Calculated properties

AuBe5-type ZrNi$_{5}$ / r²SCAN0 / spin moment per Zr atom: 0.13 Bohr magnetons / spin moment per Ni atom: 1.17 Bohr magnetons